DFT results

Within r2SCAN on HSE06 geometries, N-site P in beta-trisilicon tetranitride (charge +1, spin 1/2, on the N site with 3 Si at a mean 1.73 Å, about C3h symmetry, nucleus: N with 3 Si at 1.76 Å, 2.78 Å from the atom with the most spin, mean of 2 alike) (remark: this charge is never the stable one; in a test radical the isotropic part was over 25% off the all-electron value) is found to have an isotropic ¹⁴N hfcc of 20.1 MHz and a ¹⁴N anisotropic hyperfine constant b (A∥ = a + 2b) of 6.40 MHz.